tetragonal ordered Ge0.25Si0.75 in P-4m2, Pt(Si) center, at the 1c lattice site of an ordered alloy, surrounded by 4 silicon atoms averaging 2.36 Å from the site by DFT-HSE06 => r_min(Pt–Si), charge state q = 0 2.32 angstrom, distance of the Pt atom from the lattice site, charge 0 0.22 angstrom, r_min(Pt–Si), charge state q = -1 2.32 angstrom, distance of the Pt atom from the lattice site, charge -1 0.18 angstrom